Formula; Symmetry; Case; Theory; Remark; Result
brownmillerite barium indate; -; +1% uniaxial strain along [010]; r2SCAN; -; "ΔE vs. the undeformed cell 0.440 meV/atom; longitudinal stress in uniaxial tension (+) or compression (−) 0.999 GPa"
InAl3BSb5; R3m; -; PET-MAD-S 1.6 (machine-learned potential); -; "stiffness matrix element C44 25.56 GPa; Poisson's ratio from the Hill-averaged bulk and shear moduli 0.271; estimated Vickers hardness (empirical correlation) 4.343 GPa; polycrystalline longitudinal elastic wave velocity v_l 4.370 km s⁻¹; transverse sound velocity v_t of the polycrystalline aggregate 2.449 km s⁻¹; Debye temperature from elastic constants 266.5 K"
Y3IrAl3SnGe; P-6; -1.5% uniaxial strain along [11-20]; HSE06; -; calculated electronic band gap 0.00 eV
ZrMn6GaPb5; P-6m2; -; optPBE-vdW; not the ground state; "density of states within about 0.4 eV of the Fermi energy 0.717 states/eV per atom; spin polarization near the Fermi level -13.48 %; largest local magnetic moment (spin contribution) 2.542 μ_B"